Relaxed structures from a DFT study of interstitial In near the interface of amorphous SiO2 on amorphous InGaZnO4 (model 2)

They can include metastable forms and reference structures, such as a clean host or a free molecule. Learned potentials proposed many of the starting structures, and made any amorphous part.

A periodic cell (Ga20In21O150Si35Zn20, charge +3), relaxed in r2SCAN:
246
Lattice="11 0 0 0 11 0 0 0 26.7144" pbc="T T T"
In 8.346 5.787 0.108
In 0.055 9.069 0.064
Zn 9.038 1.223 0.193
O 7.05 1.523 0.277
Zn 10.732 3.583 0.615
O 7.078 4.067 0.642
O 1.968 1.13 0.665
O 6.812 7.156 0.672
O 6.776 9.673 1.007
Ga 2.81 10.544 0.975
O 9.784 10.574 0.954
Zn 2.702 7.65 1.19
O 9.809 7.824 1.22
Zn 6.09 0.458 1.544
O 4.012 6.355 1.672
O 9.509 2.462 1.814
O 1.567 9.399 1.783
O 4.265 0.053 1.998
Zn 2.213 2.476 1.958
O 1.018 4.224 2
O 9.062 5.351 2.091
In 8.507 9.192 2.21
Zn 10.74 6.491 2.294
Zn 10.356 0.723 2.478
In 5.796 6.676 2.534
In 7.846 3.434 2.594
O 1.518 6.948 2.827
O 3.494 3.327 3.012
In 2.843 5.29 3.107
O 6.551 1.879 3.293
O 0.808 1.668 3.363
O 7.513 7.63 3.436
O 8.937 10.779 3.529
O 6.774 5.063 3.649
Ga 1.639 8.637 3.626
Ga 4.562 10.218 3.633
In 0.081 3.599 3.759
Ga 8.522 5.969 3.839
O 3.518 8.733 3.784
O 6.38 10.184 3.856
Zn 4.751 2.348 4.066
O 9.172 3.963 4.397
O 4.431 6.222 4.404
O 10.122 6.661 4.388
Ga 7.356 0.67 4.532
O 0.865 10.014 4.644
O 3.875 0.582 4.69
Zn 1.901 0.753 4.655
O 1.508 4.66 5.056
Zn 6.929 8.605 5.131
Ga 5.714 5.117 5.324
Zn 9.904 10.654 5.263
Ga 3.699 7.65 5.477
O 1.767 7.764 5.547
O 8.767 1.297 5.641
O 4.557 3.6 5.627
O 5.073 8.931 5.969
O 8.46 9.43 6.041
Ga 2.728 3.644 6.115
O 6.634 6.705 6.127
O 2.104 1.893 6.218
In 0.234 6.302 6.153
O 6.289 0.935 6.275
In 9.025 3.258 6.45
O 7.031 4.197 6.395
Ga 1.118 9.419 6.528
In 4.492 10.903 6.637
O 10.998 10.928 6.925
O 9.518 5.325 7.108
O 3.946 6.633 7.067
Zn 6.128 2.706 7.305
Ga 7.712 5.78 7.339
O 2.73 9.834 7.286
Zn 7.958 0.463 7.394
Ga 0.786 1.48 7.494
O 10.816 3.026 7.525
Zn 5.548 7.679 7.536
O 10.876 8.273 7.483
Ga 9.058 8.781 7.635
O 2.798 4.07 7.889
O 8.014 2.301 8.167
O 1.054 6.059 8.236
Ga 2.95 5.892 8.408
O 8.141 7.394 8.402
O 4.413 0.582 8.631
Zn 0.02 4.477 8.811
O 8.375 10.115 8.766
Zn 3.328 2.471 8.873
O 5.39 3.026 9.046
O 5.388 8.759 9.039
O 1.663 1.392 9.097
O 7.136 5.232 9.073
In 3.477 9.686 9.248
Ga 0.631 7.766 9.286
O 2.544 7.711 9.648
Ga 8.576 2.663 9.873
O 4.08 5.665 9.897
Ga 8.655 6.131 9.864
Ga 5.619 4.617 9.954
O 0.47 9.537 10.041
O 9.959 1.476 10.095
Zn 9.803 10.543 10.076
O 9.435 4.353 10.22
O 10.265 7.039 10.265
In 6.993 8.917 10.305
In 5.252 1.319 10.486
Ga 0.678 1.969 10.523
O 3.636 2.587 10.849
O 1.024 3.801 10.819
O 3.416 10.542 11.137
O 7.353 2.06 11.176
Ga 3.591 7.027 11.218
O 7.821 7.094 11.224
O 6.023 10.563 11.345
O 8.664 9.723 11.545
Ga 2.73 3.893 11.671
O 5.929 4.67 11.774
In 1.48 10.077 11.789
O 5.217 7.784 11.89
Zn 10.556 4.588 11.989
O 0.804 1.061 12.083
O 2.914 5.636 12.341
In 9.601 7.896 12.285
O 2.609 8.251 12.428
In 7.542 0.303 12.532
Zn 6.917 3.319 12.736
In 6.631 6.352 12.807
In 4.362 9.555 12.773
O 10.732 6.254 12.89
Zn 1.443 6.9 13.273
O 0.091 9.157 13.27
O 2.678 3.283 13.421
O 6.061 1.809 13.551
O 10.413 3.286 13.608
O 8.125 4.586 13.612
In 1.132 1.917 13.921
O 8.077 7.559 13.887
O 2.151 10.668 13.905
O 8.649 0.515 14.194
O 5.547 10.41 14.197
In 3.418 4.902 14.401
O 5.234 6.08 14.436
Si 0.924 9.827 14.515
Si 9.288 3.961 14.587
Si 5.527 0.911 14.8
O 2.129 6.339 15.186
O 10.949 10.925 15.247
O 4.11 1.358 15.447
O 3.905 8.213 15.404
Si 9.351 10.758 15.368
Si 8.028 7.919 15.465
O 8.501 2.883 15.557
O 1.273 8.725 15.616
O 10.031 4.924 15.681
Si 5.136 7.181 15.66
O 8.846 9.295 15.702
O 1.662 2.424 15.8
O 6.46 8.036 15.867
Si 2.455 7.716 16.015
O 6.579 1.047 16.056
O 3.903 3.792 16.342
Si 3.128 2.246 16.37
O 8.624 6.883 16.524
Si 7.853 1.846 16.566
O 9.071 0.643 16.856
O 4.66 6.254 16.904
Si 9.595 5.706 17.028
O 6.312 4.378 17.431
Si 4.756 4.731 17.42
O 2.554 7.762 17.605
O 2.982 1.701 17.895
O 10.789 6.335 17.928
O 0.451 0.795 17.977
O 7.671 2.374 18.06
O 8.804 4.753 18.068
Si 9.95 0.384 18.353
Si 7.49 3.935 18.461
O 9.55 9.848 18.696
Si 1.632 1.598 18.809
O 4.122 4.529 18.859
O 1.198 3.098 19.248
Si 2.688 7.934 19.201
Si 10.949 6.608 19.535
O 9.522 1.327 19.593
O 2.997 9.451 19.654
O 3.857 6.984 19.774
O 1.295 7.429 19.811
O 7.149 4.089 20.008
O 1.832 0.729 20.147
O 9.79 7.606 20.099
Si 3.903 5.432 20.199
Si 9.308 9.133 20.179
O 10.991 5.185 20.323
Si 1.165 4.077 20.551
O 2.53 4.892 20.808
O 7.809 9.093 20.811
Si 2.533 10.45 20.85
Si 9.287 0.794 21.116
O 5.121 5.256 21.214
O 10.003 10.289 21.16
O 7.7 0.598 21.379
Si 6.511 4.481 21.442
O 3.746 0.118 21.697
O 1.022 3.155 21.864
O 1.603 9.629 21.87
Si 7.383 10.124 22.014
O 9.909 1.728 22.239
O 6.211 3.114 22.247
O 7.502 5.422 22.267
O 5.866 9.847 22.431
Si 0.159 2.422 22.993
Si 4.657 10.767 22.965
O 8.215 7.737 23.285
O 8.276 10.196 23.406
O 9.772 5.813 23.534
Si 8.185 6.13 23.538
In 0.887 10.134 23.627
O 5.222 1.104 23.663
Si 5.612 2.679 23.664
O 0.887 1.242 23.878
O 4.289 3.547 24.052
O 10.687 3.491 24.068
O 3.78 9.922 24.071
Si 8.775 8.901 24.236
O 1.188 5.709 24.333
Si 10.73 5.025 24.53
O 10.383 9.002 24.569
O 3.298 7.404 24.71
O 6.713 2.938 24.842
O 7.537 5.798 24.951
Si 4.048 8.761 25.192
Si 2.243 6.337 25.378
O 5.641 8.597 25.389
O 2.287 2.579 25.465
Si 3.573 3.553 25.511
O 8.177 8.752 25.739
O 1.275 10.617 25.652
Si 1.229 1.33 25.785
O 3.085 5.046 25.94
O 10.236 5.031 26.101
O 10.774 1.92 26.236
Si 6.376 2.923 26.428
O 1.421 7.205 26.496
Si 6.771 8.551 26.534
O 4.731 2.989 26.562
O 3.515 9.185 26.663

A periodic cell (Ga20In21O150Si35Zn20, net moment 1 μB), relaxed in r2SCAN:
246
Lattice="11 0 0 0 11 0 0 0 26.7144" pbc="T T T"
O 7.002 1.452 0.147
In 8.402 5.818 0.149
In 0.001 9.012 0.116
O 3.486 9.05 0.121
Zn 9.002 1.119 0.229
O 7.215 3.981 0.535
Zn 10.7 3.484 0.64
O 6.723 7.003 0.741
O 6.813 9.591 0.966
O 9.75 10.502 0.976
Ga 2.559 10.52 1.1
O 9.71 7.731 1.236
Zn 2.668 7.568 1.274
Zn 6.068 0.383 1.444
O 3.957 6.229 1.666
O 4.234 0.007 1.816
O 9.498 2.364 1.761
Zn 2.329 2.528 1.776
O 1.44 9.168 1.809
O 0.997 4.039 2.024
O 1.599 0.827 2.121
O 9.064 5.289 2.107
In 8.492 9.172 2.287
Zn 10.541 0.712 2.449
Zn 10.683 6.509 2.38
In 7.865 3.396 2.577
In 5.715 6.637 2.586
O 3.594 3.332 2.889
O 1.475 6.815 2.916
O 6.547 1.831 3.179
In 2.839 5.224 3.184
O 7.469 7.595 3.464
Ga 4.512 10.201 3.481
O 8.914 10.787 3.525
O 6.721 5.012 3.626
Ga 1.593 8.557 3.653
O 3.497 8.695 3.696
O 6.327 10.147 3.746
In 0.053 3.611 3.841
Ga 8.469 5.928 3.864
Zn 4.788 2.342 3.996
O 0.138 1.615 4.22
Zn 1.885 0.8 4.286
Ga 7.324 0.615 4.443
O 9.098 4.028 4.394
O 4.424 6.228 4.41
O 10.059 6.695 4.413
O 3.826 0.594 4.487
O 0.883 9.993 4.614
Zn 10.059 0.081 5.146
O 1.561 4.625 5.065
Zn 6.862 8.636 5.122
Ga 5.706 5.11 5.326
Ga 3.694 7.68 5.456
O 1.77 7.76 5.54
O 8.602 1.341 5.616
O 4.56 3.589 5.566
O 5 8.991 5.95
Ga 2.761 3.586 6.128
In 0.231 6.315 6.131
O 6.63 6.711 6.115
O 8.281 9.56 6.089
O 6.156 0.95 6.186
O 2.33 1.773 6.267
In 9.012 3.232 6.42
O 7.013 4.206 6.411
In 4.279 0.056 6.508
Ga 1.06 9.465 6.468
O 10.953 10.96 6.927
O 3.965 6.642 7.027
O 9.525 5.292 7.123
Zn 7.843 0.375 7.279
Zn 6.123 2.665 7.263
Ga 7.708 5.779 7.327
O 2.663 9.871 7.259
Ga 0.869 1.467 7.419
O 10.872 3.007 7.411
O 10.847 8.3 7.441
Zn 5.544 7.731 7.49
Ga 9.027 8.824 7.569
O 2.805 4.087 7.886
O 8.024 2.247 8.122
O 1.057 6.078 8.191
Ga 2.958 5.923 8.361
O 8.177 7.392 8.356
O 4.411 0.611 8.57
Zn 10.979 4.493 8.666
O 8.359 10.117 8.775
Zn 3.328 2.483 8.864
O 5.395 3.045 9.005
O 5.4 8.733 9.047
O 1.649 1.418 9.09
O 7.175 5.228 9.076
Ga 0.653 7.802 9.226
In 3.518 9.707 9.167
O 2.567 7.736 9.547
Ga 8.588 2.693 9.799
O 4.147 5.731 9.813
Ga 8.7 6.166 9.813
Ga 5.636 4.627 9.924
O 0.503 9.564 10.027
Zn 9.837 10.563 9.99
O 9.481 4.375 10.148
O 9.945 1.498 10.168
O 10.318 7.058 10.238
In 7.029 8.944 10.283
In 5.256 1.32 10.426
Ga 0.677 1.992 10.518
O 3.672 2.63 10.845
O 1.032 3.807 10.842
O 7.348 2.159 11.095
Ga 3.687 7.088 11.112
O 3.494 10.605 11.051
O 7.877 7.122 11.18
O 6.101 10.614 11.323
O 8.742 9.74 11.51
Ga 2.736 3.919 11.65
In 1.567 10.121 11.734
O 5.885 4.738 11.762
Zn 10.575 4.684 11.902
O 5.294 7.856 11.858
O 0.897 1.102 12.101
O 2.962 5.697 12.224
In 9.659 7.95 12.237
O 2.706 8.28 12.276
In 7.674 0.413 12.401
Zn 6.917 3.388 12.663
In 4.413 9.652 12.736
In 6.685 6.418 12.764
O 10.769 6.302 12.861
Zn 1.456 7.06 13.15
O 0.303 9.07 13.309
O 2.616 3.428 13.432
O 6.218 1.817 13.481
O 8.07 4.734 13.544
O 10.34 3.462 13.611
O 8.165 7.589 13.836
O 2.441 10.511 13.799
O 8.974 0.722 13.875
In 0.967 2.114 13.881
In 3.482 5.112 14.23
O 5.58 10.463 14.216
O 5.292 6.247 14.42
Si 1.141 9.87 14.482
Si 9.176 4.098 14.574
Si 5.629 0.984 14.748
O 0.175 0.084 15.013
O 2.177 6.519 15.076
O 4.181 1.571 15.209
Si 9.535 10.986 15.16
Si 8.172 8.117 15.361
O 9 9.489 15.369
O 8.311 3.039 15.459
O 4.033 8.259 15.627
O 1.656 2.495 15.734
O 9.865 5.021 15.747
Si 5.311 7.268 15.71
O 6.61 8.184 15.813
O 1.442 8.936 15.765
Si 2.526 7.782 16.04
O 6.603 1.148 16.055
Si 3.192 2.457 16.099
O 3.905 4.027 16.139
O 9.196 0.788 16.518
Si 7.988 1.856 16.5
O 8.843 7.227 16.521
O 5.117 6.259 16.971
Si 9.411 5.835 17.07
Si 4.675 4.775 17.415
O 3.217 2.011 17.645
O 2.555 7.518 17.628
O 5.942 3.924 17.859
O 8.293 5.055 17.946
O 7.966 2.412 18.022
O 10.588 6.197 18.135
O 0.795 0.813 18.359
Si 7.416 3.834 18.526
Si 2.054 1.824 18.734
O 3.662 4.849 18.652
O 1.403 3.215 19.239
Si 2.6 7.931 19.183
O 9.906 9.807 19.202
O 3.023 9.472 19.443
Si 10.891 0.091 19.5
Si 10.878 6.567 19.684
O 1.146 7.566 19.781
O 2.927 1.129 19.918
O 3.659 7.059 20.02
O 7.367 3.87 20.142
Si 3.815 5.463 20.148
O 9.949 1.166 20.287
O 9.711 7.461 20.412
O 0.14 5.177 20.497
Si 9.294 9.021 20.523
Si 2.604 10.658 20.469
Si 1.268 4.01 20.643
O 0.997 10.557 20.591
O 5.263 5.251 20.761
O 7.711 9.091 20.898
O 2.661 4.754 21.025
Si 6.491 4.43 21.387
Si 9.389 0.641 21.718
O 7.771 0.57 21.792
O 0.988 2.877 21.767
O 9.844 10.01 21.776
O 3.219 10.57 21.937
O 5.859 3.21 22.24
Si 7.241 10.053 22.153
O 7.342 5.434 22.298
O 5.656 9.885 22.269
O 10.021 1.542 22.888
Si 4.419 10.611 23.008
In 0.941 8.777 23.091
Si 0.452 2.277 23.163
O 8.757 7.451 23.342
O 4.924 1.072 23.448
O 9.652 5.063 23.415
Si 8.259 5.899 23.543
Si 5.326 2.624 23.633
O 7.874 9.814 23.637
O 1.33 1.18 23.999
O 3.955 3.342 24.177
O 0.467 3.484 24.212
O 0.977 6.003 24.305
O 3.822 9.829 24.279
Si 8.805 8.706 24.365
Si 10.788 4.9 24.531
O 6.487 2.858 24.747
O 3.272 7.299 24.833
O 10.328 9.116 24.758
O 7.591 5.712 24.965
Si 2.103 6.334 25.442
Si 4.016 8.656 25.38
O 5.61 8.43 25.464
Si 1.186 1.245 25.648
Si 3.469 3.471 25.72
O 8.15 8.354 25.799
O 2.761 4.91 25.935
O 10.239 4.902 26.064
O 10.767 1.813 26.168
O 2.375 2.317 26.209
O 1.516 10.77 26.225
Si 6.385 2.902 26.378
O 1.322 7.152 26.589
Si 6.738 8.385 26.602
O 4.768 3.13 26.655

A periodic cell (Ga20In21O150Si35Zn20, charge +2, net moment 1 μB), relaxed in r2SCAN:
246
Lattice="11 0 0 0 11 0 0 0 26.7144" pbc="T T T"
In 8.344 5.799 0.114
In 0.054 9.063 0.068
Zn 9.032 1.213 0.188
O 7.041 1.512 0.252
Zn 10.713 3.582 0.627
O 7.075 4.063 0.624
O 1.974 1.13 0.656
O 6.798 7.161 0.66
O 9.785 10.566 0.948
O 6.78 9.682 1.002
Ga 2.813 10.544 0.984
Zn 2.69 7.646 1.198
O 9.796 7.803 1.196
Zn 6.107 0.468 1.57
O 4.001 6.352 1.669
O 9.485 2.447 1.791
O 1.562 9.399 1.776
O 4.271 0.045 1.993
Zn 2.191 2.48 1.963
O 1.001 4.222 2.004
O 9.049 5.345 2.087
In 8.508 9.18 2.213
Zn 10.728 6.484 2.302
Zn 10.341 0.726 2.48
In 5.784 6.682 2.537
In 7.837 3.434 2.588
O 1.508 6.951 2.825
O 3.497 3.326 2.996
In 2.838 5.289 3.115
O 6.545 1.861 3.272
O 0.804 1.666 3.352
O 7.512 7.625 3.434
O 8.93 10.777 3.523
O 6.758 5.058 3.644
Ga 1.63 8.637 3.632
Ga 4.559 10.21 3.631
In 0.089 3.602 3.79
Ga 8.513 5.958 3.844
O 3.51 8.73 3.778
O 6.377 10.175 3.856
Zn 4.746 2.345 4.054
O 9.153 3.969 4.39
O 4.425 6.221 4.412
O 10.117 6.661 4.387
Ga 7.351 0.665 4.528
Zn 1.898 0.754 4.646
O 0.855 10.018 4.647
O 3.871 0.581 4.681
O 1.529 4.67 5.062
Zn 6.926 8.599 5.131
Ga 5.715 5.115 5.323
Zn 9.902 10.653 5.259
Ga 3.694 7.648 5.481
O 1.765 7.773 5.548
O 8.764 1.295 5.635
O 4.567 3.587 5.627
O 5.065 8.931 5.971
O 8.458 9.429 6.041
Ga 2.739 3.637 6.114
In 0.239 6.302 6.149
O 6.634 6.708 6.136
O 2.106 1.887 6.217
O 6.286 0.935 6.271
In 9.02 3.257 6.44
O 7.03 4.204 6.405
Ga 1.113 9.422 6.532
In 4.483 10.909 6.632
O 10.988 10.925 6.937
O 9.519 5.327 7.139
O 3.94 6.637 7.08
Zn 6.117 2.706 7.301
O 2.724 9.839 7.291
Zn 7.955 0.465 7.385
Ga 7.706 5.782 7.35
Ga 0.785 1.479 7.49
O 10.809 3.021 7.522
Zn 5.541 7.685 7.539
O 10.879 8.272 7.494
Ga 9.064 8.782 7.63
O 2.806 4.059 7.89
O 8.011 2.302 8.164
O 1.06 6.062 8.249
Ga 2.95 5.875 8.412
O 8.139 7.407 8.419
O 4.414 0.582 8.634
Zn 10.979 4.498 8.774
O 8.385 10.122 8.765
Zn 3.333 2.461 8.873
O 1.66 1.393 9.098
O 5.399 3.02 9.055
O 7.13 5.244 9.089
O 5.387 8.758 9.051
In 3.474 9.687 9.248
Ga 0.639 7.766 9.292
O 2.551 7.715 9.668
Ga 8.576 2.67 9.865
O 4.063 5.642 9.915
Ga 8.657 6.137 9.873
Ga 5.616 4.611 9.962
O 0.494 9.539 10.049
O 9.957 1.484 10.102
Zn 9.835 10.55 10.053
O 9.434 4.359 10.226
O 10.271 7.045 10.278
In 7.032 8.926 10.268
In 5.246 1.306 10.493
Ga 0.678 1.985 10.518
O 1.028 3.807 10.841
O 3.634 2.585 10.853
O 3.434 10.559 11.142
O 7.361 2.068 11.179
Ga 3.585 7.029 11.22
O 7.827 7.103 11.235
O 6.05 10.549 11.354
O 8.698 9.732 11.535
Ga 2.739 3.904 11.666
O 5.922 4.667 11.787
In 1.496 10.089 11.802
O 5.213 7.758 11.897
Zn 10.566 4.599 11.989
O 0.801 1.067 12.075
In 9.608 7.902 12.285
O 2.902 5.648 12.352
O 2.619 8.273 12.447
In 7.591 0.321 12.497
Zn 6.91 3.315 12.74
In 4.413 9.553 12.739
In 6.632 6.353 12.807
O 10.731 6.258 12.909
Zn 1.44 6.923 13.271
O 0.096 9.16 13.287
O 2.699 3.287 13.422
O 6.069 1.789 13.545
O 10.417 3.281 13.613
O 8.121 4.578 13.628
In 1.155 1.919 13.91
O 8.075 7.559 13.898
O 2.117 10.72 13.93
O 8.624 0.493 14.214
O 5.517 10.394 14.229
In 3.415 4.917 14.395
O 5.236 6.084 14.452
Si 0.914 9.845 14.532
Si 9.292 3.953 14.59
Si 5.522 0.903 14.795
O 2.124 6.348 15.194
O 10.928 10.916 15.281
O 4.109 1.376 15.442
O 3.906 8.217 15.426
Si 9.334 10.743 15.384
Si 8.024 7.909 15.475
O 8.508 2.875 15.567
O 1.284 8.745 15.631
O 10.036 4.914 15.689
Si 5.134 7.185 15.672
O 8.842 9.279 15.733
O 1.66 2.442 15.799
O 6.46 8.037 15.887
Si 2.454 7.722 16.021
O 6.565 1.049 16.06
O 3.903 3.802 16.349
Si 3.128 2.258 16.364
O 8.612 6.863 16.531
Si 7.842 1.842 16.568
O 9.05 0.634 16.87
O 4.662 6.263 16.923
Si 9.595 5.697 17.032
O 6.318 4.39 17.43
Si 4.759 4.737 17.423
O 2.543 7.752 17.613
O 2.98 1.704 17.888
O 10.784 6.338 17.932
O 0.443 0.805 17.972
O 7.654 2.373 18.062
O 8.814 4.739 18.077
Si 9.945 0.384 18.35
Si 7.489 3.934 18.46
O 9.564 9.844 18.699
Si 1.63 1.602 18.799
O 4.134 4.528 18.866
O 1.198 3.103 19.239
Si 2.685 7.932 19.205
Si 10.947 6.609 19.538
O 9.51 1.327 19.587
O 2.995 9.45 19.651
O 3.855 6.984 19.782
O 1.294 7.427 19.82
O 7.145 4.095 20.005
O 1.828 0.729 20.135
O 9.792 7.609 20.107
Si 3.904 5.431 20.203
Si 9.311 9.137 20.182
O 10.989 5.185 20.322
Si 1.163 4.076 20.547
O 2.528 4.891 20.804
O 7.807 9.093 20.8
Si 2.526 10.453 20.845
Si 9.271 0.801 21.111
O 5.12 5.258 21.222
O 9.996 10.299 21.163
O 7.685 0.595 21.367
Si 6.51 4.48 21.443
O 3.738 0.121 21.69
O 1.016 3.15 21.853
O 1.593 9.631 21.86
Si 7.372 10.12 22.005
O 9.881 1.754 22.222
O 6.209 3.107 22.235
O 7.505 5.417 22.266
O 5.854 9.838 22.409
Si 0.144 2.423 22.983
Si 4.649 10.761 22.957
O 8.204 7.737 23.274
O 8.262 10.195 23.395
O 9.774 5.823 23.53
Si 8.186 6.13 23.538
O 5.227 1.094 23.649
In 0.875 10.135 23.622
Si 5.611 2.672 23.655
O 0.869 1.236 23.847
O 4.285 3.537 24.032
O 10.679 3.497 24.053
O 3.773 9.914 24.057
Si 8.766 8.901 24.228
O 1.187 5.707 24.324
Si 10.727 5.027 24.528
O 10.374 8.998 24.55
O 3.303 7.397 24.702
O 6.712 2.937 24.826
O 7.539 5.799 24.949
Si 4.041 8.76 25.189
O 2.288 2.562 25.436
Si 2.245 6.332 25.372
O 5.636 8.61 25.383
Si 3.57 3.541 25.495
O 1.266 10.62 25.638
O 8.167 8.757 25.727
Si 1.228 1.326 25.794
O 3.084 5.034 25.922
O 10.232 5.028 26.094
O 10.774 1.922 26.225
Si 6.377 2.917 26.416
O 4.73 2.979 26.54
O 1.424 7.2 26.487
Si 6.764 8.561 26.533
O 3.499 9.187 26.651

A periodic cell (Ga20In21O150Si35Zn20, charge +3), relaxed in r2SCAN:
246
Lattice="11 0 0 0 11 0 0 0 26.7144" pbc="T T T"
In 8.31 5.609 0.052
In 0.063 9.043 0.118
O 3.497 9.062 0.088
Zn 8.98 1.16 0.246
O 6.961 1.373 0.284
O 7.103 3.891 0.563
Zn 10.707 3.547 0.697
O 6.802 6.95 0.733
O 1.88 0.919 0.991
O 6.845 9.517 1.02
O 9.786 10.542 0.975
Ga 2.884 10.377 1.216
Zn 2.672 7.509 1.252
O 9.857 7.82 1.319
Zn 6.164 0.296 1.669
O 4.006 6.213 1.663
O 9.474 2.377 1.807
O 1.523 9.304 1.861
O 9.069 5.263 2.039
O 1.025 4.118 2.062
O 4.328 10.955 2.129
Zn 2.191 2.384 2.162
Zn 10.747 6.439 2.314
In 8.543 9.134 2.289
Zn 10.37 0.695 2.52
In 7.829 3.367 2.585
In 5.774 6.589 2.567
O 1.537 6.852 2.869
O 3.539 3.252 3.082
In 2.86 5.203 3.15
O 6.576 1.824 3.333
O 0.763 1.644 3.507
O 7.524 7.547 3.452
O 6.774 4.988 3.638
O 8.977 10.75 3.559
Ga 1.621 8.552 3.68
O 3.517 8.651 3.748
Ga 8.535 5.885 3.814
Ga 4.619 10.108 3.794
O 6.457 10.153 3.813
In 0.093 3.6 3.865
Zn 4.792 2.272 4.141
O 9.149 3.919 4.382
O 4.45 6.165 4.398
O 10.154 6.562 4.354
Ga 7.408 0.633 4.569
Zn 1.92 0.708 4.749
O 0.889 9.975 4.677
O 3.897 0.524 4.756
O 1.55 4.638 5.09
Zn 6.986 8.539 5.135
Ga 5.73 5.074 5.336
Zn 9.948 10.638 5.295
Ga 3.711 7.61 5.451
O 1.777 7.728 5.553
O 8.816 1.28 5.667
O 4.58 3.563 5.677
O 5.082 8.944 5.854
O 8.516 9.372 6.002
O 6.62 6.685 6.121
Ga 2.756 3.628 6.171
In 0.236 6.292 6.177
O 6.334 0.907 6.281
O 2.141 1.881 6.277
O 7.052 4.179 6.384
In 9.048 3.254 6.467
Ga 1.148 9.409 6.557
In 4.547 10.883 6.701
O 0.043 10.928 6.947
O 9.519 5.322 7.032
O 3.971 6.629 7.03
Zn 6.143 2.705 7.317
Ga 7.729 5.774 7.319
O 2.772 9.81 7.285
Zn 7.999 0.482 7.425
Ga 0.802 1.481 7.539
O 10.848 3.038 7.539
Zn 5.554 7.68 7.518
O 10.898 8.272 7.479
Ga 9.073 8.775 7.63
O 2.795 4.097 7.934
O 8.039 2.316 8.162
O 1.066 6.06 8.232
Ga 2.969 5.945 8.399
O 8.156 7.376 8.357
O 4.41 0.639 8.635
O 8.412 10.12 8.733
Zn 3.335 2.484 8.898
Zn 0.155 4.435 8.879
O 5.422 8.871 8.93
O 5.388 3.064 9.033
O 7.198 5.196 9.048
O 1.675 1.392 9.142
Ga 0.658 7.791 9.28
In 3.485 9.727 9.265
O 2.568 7.729 9.57
O 4.206 5.794 9.801
Ga 8.691 6.147 9.83
Ga 8.616 2.701 9.86
Ga 5.659 4.651 9.935
O 0.502 9.566 10.041
O 9.977 1.481 10.116
Zn 9.806 10.542 10.068
O 9.482 4.379 10.199
O 10.283 7.075 10.235
In 6.929 8.911 10.351
In 5.286 1.384 10.492
Ga 0.69 1.953 10.575
O 1.02 3.804 10.797
O 3.657 2.627 10.867
O 7.369 2.139 11.121
O 3.44 10.597 11.124
Ga 3.672 7.074 11.157
O 7.835 7.098 11.168
O 6.053 10.629 11.292
O 8.669 9.719 11.501
Ga 2.711 3.9 11.68
O 5.914 4.73 11.756
O 5.283 7.903 11.816
In 1.515 10.108 11.786
Zn 10.544 4.646 11.966
O 0.865 1.098 12.162
O 2.969 5.668 12.227
In 9.617 7.942 12.251
O 2.675 8.247 12.311
In 7.56 0.349 12.488
Zn 6.972 3.4 12.681
O 10.746 6.301 12.844
In 6.662 6.409 12.778
In 4.324 9.632 12.829
Zn 1.426 7.032 13.194
O 0.243 9.08 13.299
O 2.537 3.424 13.445
O 6.159 1.876 13.459
O 10.335 3.444 13.621
O 8.089 4.747 13.557
O 8.101 7.636 13.798
O 2.393 10.475 13.844
O 8.9 0.649 13.912
In 0.94 2.087 13.971
O 5.62 10.521 14.141
In 3.438 5.076 14.274
O 5.227 6.27 14.372
Si 1.07 9.849 14.508
Si 9.194 4.116 14.598
Si 5.603 1.033 14.735
O 0.124 0.079 15.031
O 2.123 6.483 15.085
O 4.14 1.558 15.199
Si 9.483 10.938 15.204
Si 8.064 8.121 15.341
O 9.008 9.418 15.432
O 8.364 3.047 15.495
O 3.926 8.299 15.498
Si 5.222 7.33 15.639
O 9.91 5.082 15.712
O 6.485 8.298 15.694
O 1.664 2.502 15.8
O 1.325 8.88 15.765
O 6.58 1.195 16.027
Si 2.462 7.774 16.023
Si 3.204 2.443 16.153
O 3.917 4.016 16.158
Si 7.973 1.859 16.515
O 8.527 7.091 16.473
O 9.143 0.748 16.55
O 5.009 6.347 16.908
Si 9.416 5.883 17.033
Si 4.72 4.833 17.383
O 2.58 7.553 17.605
O 3.268 1.953 17.685
O 6.096 4.104 17.679
O 7.92 2.387 18.039
O 8.546 4.97 18.041
O 10.575 6.548 17.961
O 0.804 0.84 18.389
Si 7.475 3.861 18.494
O 3.786 4.822 18.676
Si 2.076 1.844 18.758
O 1.434 3.272 19.131
Si 2.631 7.988 19.154
O 9.851 9.898 19.24
O 3.025 9.54 19.41
Si 10.87 0.151 19.513
Si 10.867 6.748 19.543
O 1.166 7.679 19.752
O 2.869 1.166 20.017
O 3.694 7.095 19.966
O 7.272 3.897 20.085
O 0.045 5.287 20.199
Si 3.795 5.497 20.154
O 9.911 1.242 20.277
O 9.726 7.555 20.401
Si 1.159 4.156 20.458
Si 2.557 10.659 20.483
Si 9.294 9.087 20.553
O 0.943 10.556 20.614
O 2.53 4.874 20.937
O 5.15 5.214 20.929
O 7.721 9.14 20.932
Si 6.463 4.416 21.377
O 0.634 3.154 21.589
Si 9.264 0.765 21.672
O 7.667 0.613 21.759
O 9.83 10.134 21.855
O 3.104 10.406 21.972
Si 7.168 10.092 22.14
O 7.36 5.431 22.224
O 5.591 9.916 22.238
O 6.016 3.138 22.255
O 9.888 1.6 22.902
Si 0.374 2.373 22.947
Si 4.345 10.619 22.983
O 1.374 1.137 23.198
O 8.666 7.434 23.297
O 4.781 1.11 23.383
O 9.643 5.055 23.414
Si 8.237 5.864 23.488
Si 5.361 2.608 23.609
O 7.807 9.837 23.627
In 0.452 10.422 23.573
O 4.11 3.524 24.112
O 0.436 3.401 24.169
O 0.969 5.955 24.309
Si 8.721 8.681 24.288
O 3.839 9.836 24.3
Si 10.795 4.838 24.5
O 10.28 9.118 24.609
O 6.486 2.66 24.799
O 3.286 7.285 24.843
O 7.521 5.662 24.895
Si 4.05 8.63 25.34
Si 2.099 6.313 25.411
O 5.636 8.404 25.505
Si 3.456 3.459 25.592
O 1.177 10.666 25.613
O 2.368 2.261 25.659
O 8.205 8.364 25.789
O 2.746 4.888 25.938
O 10.218 4.854 26.042
Si 1.26 1.205 26.191
O 10.795 1.865 26.291
Si 6.288 2.769 26.412
O 4.67 3.015 26.629
O 1.339 7.179 26.571
Si 6.796 8.345 26.61
